C17H14AgClN2O5 (P21/m) was studied in r2SCAN+SOC, where its spin-orbit-induced spin splitting in the valence band equals 0.00 meV, its spin-splitting parameter α of the valence band equals 0.00 eV Å, its spin splitting of the conduction band equals 0.00 meV and its spin-splitting parameter α of the conduction band equals 0.00 eV Å. Within r2SCAN+SOC, KCu2VSe4 (Ama2) is found to have a spin-orbit-induced spin splitting in the valence band of 0.00 meV, a spin-splitting parameter α of the valence band of 0.12 eV Å and a spin splitting of the conduction band of 0.00 meV. Within r2SCAN+SOC, Na3Th(PO4)(P2O7) (P-1) is found to have a spin-orbit-induced spin splitting in the valence band of 0.00 meV, a spin-splitting parameter α of the valence band of 0.00 eV Å, a spin splitting of the conduction band of 0.00 meV and a spin-splitting parameter α of the conduction band of 0.00 eV Å. Within r2SCAN+SOC, Tl3Zn2F7 (I4/mmm) is found to have a spin-orbit-induced spin splitting in the valence band of 0.00 meV, a spin-splitting parameter α of the valence band of 0.00 eV Å, a spin splitting of the conduction band of 0.00 meV and a spin-splitting parameter α of the conduction band of 0.00 eV Å. Within r2SCAN+SOC, Rb5Zr4F21 (P21) is found to have a spin-orbit-induced spin splitting in the valence band of 0.00 meV and a spin splitting of the conduction band of 0.00 meV. Within r2SCAN+SOC, LaAcO2Se (I4mm) is found to have a spin-orbit-induced spin splitting in the valence band of 0.00 meV, a spin splitting of the conduction band of 1 meV and a spin-splitting parameter α of the conduction band of 0.11 eV Å. La3ScSe6 (Pnnm) was studied in r2SCAN+SOC, where its spin-orbit-induced spin splitting in the valence band equals 0.00 meV, its spin-splitting parameter α of the valence band equals 0.00 eV Å, its spin splitting of the conduction band equals 0.00 meV and its spin-splitting parameter α of the conduction band equals 0.00 eV Å. C12H16N2O6S2 (P21/c) was studied in r2SCAN+SOC, where its spin-orbit-induced spin splitting in the valence band equals 0.00 meV, its spin-splitting parameter α of the valence band equals 0.00 eV Å, its spin splitting of the conduction band equals 0.00 meV and its spin-splitting parameter α of the conduction band equals 0.00 eV Å. Ga2TaSbO8 (Cmmm) was studied in r2SCAN+SOC, where its spin-orbit-induced spin splitting in the valence band equals 0.00 meV, its spin-splitting parameter α of the valence band equals 0.00 eV Å, its spin splitting of the conduction band equals 0.00 meV and its spin-splitting parameter α of the conduction band equals 0.00 eV Å. Within r2SCAN+SOC, Ba3CaSe4 (P4/mmm) is found to have a spin-orbit-induced spin splitting in the valence band of 0.00 meV, a spin-splitting parameter α of the valence band of 0.00 eV Å, a spin splitting of the conduction band of 0.00 meV and a spin-splitting parameter α of the conduction band of 0.00 eV Å. Within r2SCAN+SOC, C15H20N2O2 (C2) is found to have a spin-orbit-induced spin splitting in the valence band of 0.00 meV and a spin splitting of the conduction band of 0.00 meV. Within r2SCAN+SOC, BaIn2Te4 (I422) is found to have a spin-orbit-induced spin splitting in the valence band of 0.00 meV, a spin-splitting parameter α of the valence band of 0.08 eV Å and a spin splitting of the conduction band of 0.00 meV. Within r2SCAN+SOC, Ag4Bi2O5 (Pnna) is found to have a spin-orbit-induced spin splitting in the valence band of 0.00 meV, a spin-splitting parameter α of the valence band of 0.00 eV Å, a spin splitting of the conduction band of 0.00 meV and a spin-splitting parameter α of the conduction band of 0.00 eV Å. Sr3ZnSb2O9 (P-3m1) was studied in r2SCAN+SOC, where its spin-orbit-induced spin splitting in the valence band equals 0.00 meV, its spin-splitting parameter α of the valence band equals 0.00 eV Å, its spin splitting of the conduction band equals 0.00 meV and its spin-splitting parameter α of the conduction band equals 0.00 eV Å. Within r2SCAN+SOC, C14H10F6N2 (P-1) is found to have a spin-orbit-induced spin splitting in the valence band of 0.00 meV, a spin-splitting parameter α of the valence band of 0.00 eV Å, a spin splitting of the conduction band of 0.00 meV and a spin-splitting parameter α of the conduction band of 0.00 eV Å. C12H8F2N2 (P21/c) was studied in r2SCAN+SOC, where its spin-orbit-induced spin splitting in the valence band equals 0.00 meV, its spin-splitting parameter α of the valence band equals 0.00 eV Å, its spin splitting of the conduction band equals 0.00 meV and its spin-splitting parameter α of the conduction band equals 0.00 eV Å. Within r2SCAN+SOC, Li2GeWO6 (R3) is found to have a spin-orbit-induced spin splitting in the valence band of 22 meV, a spin splitting of the conduction band of 9 meV and a spin-splitting parameter α of the conduction band of 0.19 eV Å. Within r2SCAN+SOC, Ag2AuSbS4 (Pmn21) is found to have a spin-orbit-induced spin splitting in the valence band of 4 meV, a spin splitting of the conduction band of 0.00 meV and a spin-splitting parameter α of the conduction band of 0.28 eV Å. Pb2GeBr6 (P-31m) was studied in r2SCAN+SOC, where its spin-orbit-induced spin splitting in the valence band equals 0.00 meV, its spin-splitting parameter α of the valence band equals 0.00 eV Å, its spin splitting of the conduction band equals 0.00 meV and its spin-splitting parameter α of the conduction band equals 0.00 eV Å. Within r2SCAN+SOC, KLiMgBr4 (P21/m) is found to have a spin-orbit-induced spin splitting in the valence band of 0.00 meV, a spin-splitting parameter α of the valence band of 0.00 eV Å, a spin splitting of the conduction band of 0.00 meV and a spin-splitting parameter α of the conduction band of 0.00 eV Å. K4Os2OCl10 (I4/mmm) was studied in r2SCAN+SOC, where its spin-orbit-induced spin splitting in the valence band equals 0.00 meV, its spin-splitting parameter α of the valence band equals 0.00 eV Å, its spin splitting of the conduction band equals 0.00 meV and its spin-splitting parameter α of the conduction band equals 0.00 eV Å. Within r2SCAN+SOC, Ca2ScAlSe5 (Cmc21) is found to have a spin-orbit-induced spin splitting in the valence band of 0.00 meV and a spin splitting of the conduction band of 0.00 meV. Within r2SCAN+SOC, C14H10N2O4PtS4 (P-1) is found to have a spin-orbit-induced spin splitting in the valence band of 0.00 meV, a spin-splitting parameter α of the valence band of 0.00 eV Å, a spin splitting of the conduction band of 0.00 meV and a spin-splitting parameter α of the conduction band of 0.00 eV Å. Within r2SCAN+SOC, PtSiS (P213) is found to have a spin-orbit-induced spin splitting in the valence band of 83 meV and a spin splitting of the conduction band of 10 meV.